- amorphous In-Zn oxide (In:Zn = 1:3), O atom (bonded to 4 Zn; 3.66 Å from the defect) at interstitial H (charge -1; as a hydroxyl; nearest metals Zn at 2.3 Å, Zn at 2.4 Å, Zn at 2.5 Å, Zn at 2.7 Å and Zn at 2.9 Å): LAK on r2SCAN geometries (remark: such values missed their lab check; a learned potential made the glass; it may ionize in a larger cell; metals trap two of the electrons, and in HSE06 such forms are almost never as stable as charge +1; includes a lasting rearrangement of the glass; the sign means little, as η is near 1) ¹⁷O C_Q -3.10 MHz
- Si2H6* → SiH3SiH2* + H* on the Si-terminated C54-TiSi2(111) surface: optB88-vdW//rev-vdW-DF2 (remark: the same calculation in rev-vdW-DF2 missed its lab check) E_a from the adsorbed reactant 0.04 eV, transition-state energy relative to the gas-phase reactant -0.48 eV
- monoclinic InGaZnO4 (IGZO) (space group P2/m), Zn_In defect, Ga and Zn ordered in rows, charge 0, spin 1/2, on the In site with 6 O at a mean 2.19 Å, about C2h symmetry: PBEsol on HSE06 geometries spin population summed over all Ga atoms 0.00 electrons, spin population summed over all In atoms -0.01 electrons, spin population summed over all O atoms 0.83 electrons, spin population summed over all Zn atoms 0.18 electrons
- the gas-phase ion-pair formation e⁻ + WOF4(OMe2) → WF4(OMe2)⁺ + O⁻ + e⁻: ωB97M-V//ωB97X-D3(BJ) (remark: not checked against measurements) 0 K thermochemical threshold energy 12.94 eV
- H-terminated Si(110) (apart from the reaction site), band of the Si-H stretch of SiH bonded to three Si (2 modes per cell) at the reacting site after the step SiH2Cl2(g) → SiH2Cl* + Cl* (at two bonded surface atoms (bare Ge and bare Ge)), cell covering 1.3 square nanometres: r2SCAN+rVV10 (remark: the product may have lower forms) mean harmonic wavenumber weighted by IR intensity 2181 cm-1, fundamental frequency in the Morse oscillator model 2104 cm-1, harmonic band position after H → D exchange 1569 cm-1
- amorphous InGaO_x (In/Ga = 1/1), O atom (bonded to 2 In and 1 Ga; 3.23 Å from the defect) at an O vacancy (charge +2; the missing O was bonded to 2 In and 1 Ga; nearest metals In at 2.2 Å, In at 2.2 Å, Ga at 2.3 Å, Ga at 3.5 Å and Ga at 3.5 Å): r²SCAN (remark: such values missed their lab check; a learned potential made the glass) ¹⁷O C_Q 4.60 MHz, EFG tensor asymmetry 0.38
- Ta (space group Im-3m), step along [001] on the (110) surface, unreconstructed, one layer high, from the vicinal (320) surface with terraces 11.6 Å wide: PBEsol (remark: the same calculation in r2SCAN+rVV10 missed its lab check) E_step per period along the step 481 meV, E_step per unit length 146.5 meV/Å
- gaseous AlH2Br, name: bromodihydridoaluminium: binary-encounter-Bethe (BEB) theory on Hartree-Fock orbitals with an ωB97M-V threshold (remark: not checked against measurements) total electron-impact ionization cross section at 12 eV 0.250 Å², total electron-impact ionization cross section at 15 eV 1.59 Å², total electron-impact ionization cross section at 20 eV 3.83 Å², total electron-impact ionization cross section at 30 eV 6.36 Å², total electron-impact ionization cross section at 50 eV 7.85 Å², total electron-impact ionization cross section at 70 eV 7.82 Å²
- gas-phase dissociation GaH2(NMe3)⁺ → GaH(NMe3) + H⁺: ωB97M-V//ωB97X-D3(BJ) (remark: not checked against measurements) ΔE_diss(0 K) 10.12 eV
- TaSi2 (space group P6222), F migration by the interstitial mechanism: r2SCAN+rVV10 on rescaled r2SCAN geometries (remark: not checked against measurements) 3D migration energy barrier E_m without zero-point correction 0.60 eV, ZPE-corrected 3D migration barrier (ZPE from r2SCAN) 0.58 eV
- bare tungsten(110), reaction [C4H10O3P]H* + HfCp(NMe2)3 → [C4H10O3P]Hf(C5H5)(NMe2)2* + HNMe2 (HfCp(NMe2)3 = (cyclopentadienyl)tris(dimethylamido)hafnium) at a full inhibitor layer of butylphosphonic acid (bound by BuPO3H2 → PC4H10O3* + ½ H2; 5.4 per nm²), less one molecule per cell,, cell footprint 1.48 nm²: rev-vdW-DF2//r2SCAN+rVV10 (remark: not checked against measurements; a product has no bond to the surface, and might desorb; the reference layer relaxed to a lower form) reaction energy to the adsorbed products, relative to the separated reactants 0.51 eV
- gas-phase dissociative ionization e⁻ + AlMeCl2 → AlMeCl + Cl⁺ + 2 e⁻: B2GP-PLYP-D3(BJ)//ωB97X-D3(BJ) (remark: not checked against measurements) 0 K thermochemical threshold energy 17.94 eV
- a shorted capacitor of wurtzite Al0.67Sc0.33N (0001) between Ta-ended TaN(111) electrodes, 8 cation planes thick, ordered alloy with zigzag chains of the rarer cation, rock-salt TaN strained to fit the film, abrupt single-domain model: PBEsol with a finer k-mesh on r2SCAN+rVV10 geometries (remark: the same calculation in HSE06 missed its lab check; the electrode is strained by up to 5.4%; a band edge is near the Fermi level in r2SCAN+rVV10, so carriers may spill into the film) n-type Schottky barrier with polarisation pointing away from the interface 0.62 eV, conduction-band offset from the electrode Fermi level (P toward the interface) -0.03 eV, depth of the valence-band maximum below the electrode Fermi level (P away from the interface) 1.97 eV, hole Schottky barrier height with polarization pointing toward the interface 2.63 eV
- tetragonal MoSi2 (molybdenum disilicide) (space group I4/mmm), free-standing 0.59 nm thick (101) film, 6 atomic layers thick, terminated on each side by Si 0.99 Å above the next Mo plane before relaxation, ordered top-side O adsorption at 7.4×10¹⁴ atoms/cm²: PBEsol on rescaled r2SCAN geometries (remark: not checked against measurements) E_ads per O atom (vs. ½ O2, negative = exothermic, ZPE excluded) -3.25 eV
- 3C-SiC (space group F-43m), Gd on C's site, charge +3, Gd relaxed off the site, no free-carrier scattering: HSE06 (partly with r2SCAN force constants) + T-matrix and Boltzmann transport (remark: the same calculation in r2SCAN missed its lab check on dopants that give free carriers; the defect's scattering is probably a little low; may not be converged in the phonon mesh; from a small supercell, whose images affect the defect strongly) critical defect density n_c for a 10% loss of lattice thermal conductivity (LTC) at 300 K 7e+17 per cm³, critical defect density n_c for a 50% loss of lattice thermal conductivity (LTC) at 300 K 1.4e+19 per cm³
- Ni(iPr-amd)2 adsorbed on Ni-terminated δ-Ni2Si(100) (axes b < a < c), iPr-amd: N,N'-diisopropylacetamidinate: detailed balance with unit sticking on optB88-vdW//rev-vdW-DF2 (remark: the same calculation in rev-vdW-DF2 missed its lab check on binding energies) desorption rate constant at 200 °C, log10(k/s⁻¹) -13.9, desorption rate constant at 300 °C, log10(k/s⁻¹) -7.7, desorption rate constant at 400 °C, log10(k/s⁻¹) -3.3
- beta-Ga2O3 (space group C2/m), Ge on Ga's site next to a vacancy of Ga, charge 0, spin 1, on the Ga site with 4 O at a mean 1.84 Å and the Ga site with 4 O at a mean 1.84 Å, about C2h symmetry, nucleus: O with 4 Ga at 1.88 to 2.10 Å, 2.74 Å from the atom with the most spin, mean of 4 alike: PBEsol on HSE06 geometries ¹⁷O isotropic hyperfine coupling constant -1.02 MHz, oxygen-17 anisotropic hyperfine constant b, defined by A∥ = a + 2b -3.83 MHz, eQV_zz/h at the ¹⁷O nucleus -2.15 MHz, integrated spin magnetization in the atom's Voronoi volume 0.044 electrons
- α-cristobalite SiO2(101) with single silanols (one OH per surface Si) at 4.9 per nm², reaction O-H* + SiPh(OMe)3 → O-SiPh(OMe)2* + MeOH (first ligand exchange), cell cross-section 1.63 nm² parallel to the surface: r2SCAN+rVV10 lower bound on the imaginary vibrational wavenumber of the transition state 927 cm-1
- tetragonal WBe12 (space group I4/mmm), relaxed using the r2SCAN functional: HSE06 + Boltzmann transport with a constant mean free path (remark: not checked against measurements) three-axis-averaged transverse orbital Δρ/ρ(0) at Bℓ = 100 T nm (ℓ the mean free path) 3.5 %, three-axis-averaged transverse orbital Δρ/ρ(0) at Bℓ = 1000 T nm (ℓ the mean free path) 75 %, orbital magnetoresistance with field parallel to current (average of three axes, B times mean free path = 100 T nm) 1.5 %, orbital magnetoresistance with field parallel to current (average of three axes, B times mean free path = 1000 T nm) 18 %
- gaseous Rh(NO)⁺, doublet, cation of: nitrosylrhodium: ωB97X-D3(BJ) E_ZPE 0.196 eV
- In–P oxidation by Cl2(aq) in InP modeled as the In(OH)2(H2O)-PH2 cluster, stepwise oxidative pathway, 1 M etchant, 3 added explicit waters: PBE0-D3(BJ)/SMD//B3LYP-D4 (remark: this method missed its lab check; rough, as its top isn't a saddle; the metal has fewer neighbors than in many solids, so may react far more easily than its film; the metal may hold too few waters; ωB97M-V's barriers on metals are below measured ones) overall free-energy barrier ΔG‡ (25 °C, largest climb from the reactants or any earlier minimum) 7.7 kJ mol⁻¹, log10 of the reaction rate per bond in 1/s from the Eyring equation at 25 °C with 1 M etchant 11.5
- amorphous Al2O3 surface with an OH density of 7.2 nm⁻², reaction O-[C3H9Si]* + GaCl3 → O-GaCl2* + [C3H9Si]Cl at a full inhibitor layer of (dimethylamino)trimethylsilane (bound by SiMe3(NMe2) + H* → SiC3H9* + C2H7N; 2.7 per nm²), lateral cell area 1.11 nm², under 10 Pa of gas: transition-state theory on ωB97M-V//r2SCAN+rVV10 (remark: not checked against measurements; one patch of a glass that a learned potential made; the slab has a lower form; with estimated vibrations) log10 of the net rate per site in s⁻¹ at 150 °C, for this reaction in the absence of competing ones -6.6, log10 of the net rate per site in s⁻¹ at 250 °C, for this reaction in the absence of competing ones -3.0, log10 of the net rate per site in s⁻¹ at 350 °C, for this reaction in the absence of competing ones -2.3
- 2H-MoS2 (space group P63/mmc), interstitial H, in the growth that favours it most, with chemical potentials relative to the elements of -0.71 eV for H: r2SCAN+rVV10 with HSE06 band edges (remark: not checked against measurements) E_f(q = +1, E_F = E_VBM) 1.27 eV, E_f(q = 0, E_F = E_VBM) 2.26 eV, E_f(q = -1, E_F = E_VBM) 3.42 eV, formation energy with the Fermi level at midgap 2.01 eV
- Ti-doped tetragonal HfO2 (P42/nmc) with 12.5% of the cation sites substituted, polar-phase (001) in-plane lattice, ε_∥ = +2%, this phase in its lowest-energy epitaxial orientation, single quasirandom Hf28Ti4O64 supercell: PBEsol (remark: not checked against measurements; the tetragonal cell is distorted, and is tetragonal only on average) smallest pseudocubic lattice constant 5.007 angstrom, intermediate pseudo-cubic cell parameter 5.077 angstrom, long-axis lattice parameter of the pseudocubic cell 5.312 angstrom